With rev-vdW-DF2, we obtain for CH₂CH₂OH adsorbed on Rh(111) with a precoverage of 9.9 CO nm⁻² (1.01 nm² cell) a closest C(ads)–Rh(surf) contact of 2.12 angstrom, a closest O(ads)–Rh(surf) contact of 2.18 angstrom, a maximum C-H bond length within the adsorbate of 1.11 angstrom, a d(C–C) in the adsorbate of 1.49 angstrom, a d(C–O) in the adsorbate of 1.45 angstrom and a d(O–H) in the adsorbate of 0.99 angstrom.